crystal	space group	case	method	remark	result
alpha-alumina	No. 167	pair made of carbon at the oxygen position and an oxygen vacancy, spin state with total moment 1 μB for defect charge +1 and 0 μB for defect charge 0, metastable form of the defect at charge +1	r2SCAN meta-GGA	such values missed their lab check	reorganisation energy λ for q = +1, starting at the q = 0 equilibrium geometry 1.25 eV; S (q = +1, from the q = 0 geometry) 18; ħω_eff, charge state q = +1, along the +1/0 configuration coordinate 58 meV; reorganisation energy λ for q = 0, starting at the q = +1 equilibrium geometry 1.22 eV; S (q = 0, from the q = +1 geometry) 18; ħω_eff, charge state q = 0, along the +1/0 configuration coordinate 58 meV
gas-phase reaction MoCp2 + Si(OH)(OSiH3)3 → MoH(OSi(OSiH3)3)Cp2	-	second reactant: a molecular model of a lone silanol; surface modeled: silica	transition-state theory with Eckart tunneling on r2SCAN-D4//ωB97X-D3(BJ)	not checked against measurements; needs a change of spin, so may be far slower; another path, which needs no crossing of spins, may set the rate	log10 of the high-pressure-limit rate constant (cm³ molecule⁻¹ s⁻¹) for the singlet pathway at 100 °C -18.7; log10 of the high-pressure-limit rate constant (cm³ molecule⁻¹ s⁻¹) for the singlet pathway at 200 °C -18.4; log10 of the high-pressure-limit rate constant (cm³ molecule⁻¹ s⁻¹) for the singlet pathway at 300 °C -18.2; log10 of the high-pressure-limit rate constant (cm³ molecule⁻¹ s⁻¹) for the singlet pathway at 400 °C -18.1